Calculations on ZnBi2F8 (space group C2/m) with r2SCAN+D3(BJ) yield an atomic volume of 14 Å³/atom.
With HSE06, we obtain for AuAg4In (space group P3m1) a density of states within about 0.2 eV of the Fermi energy of 0.254 states/eV per atom.
Calculations on a sheet of NbW₃S₈ (space group No. 6) (layer number N = 1) with r2SCAN+D3(BJ) yield a work function Φ of 5.9 eV.
Calculations on AlBiS₂ (space group No. 12) with r2SCAN yield a unit-cell edge length a of 6.096 angstrom, a lattice constant b of 3.523 angstrom and a lattice parameter c of 8.439 angstrom.